Computed values

crystal & case & theory & remark & static sublimation energy without vibrational contributions [kJ mol⁻¹] & sublimation enthalpy at 298 K from the static energy with a −2RT correction [kJ mol⁻¹] \\
\hline
solid Cr(C10H16Si)(CO)3 (C10H16Si has SMILES Cc1ccc([Si](C)(C)C)cc1) & molecular crystal, space group P21/c, 4 formula units per primitive cell & r²SCAN+rVV10//rev-vdW-DF2 & the same calculation in rev-vdW-DF2 missed its lab check on differences between like compounds & 125.3 & 120.4 \\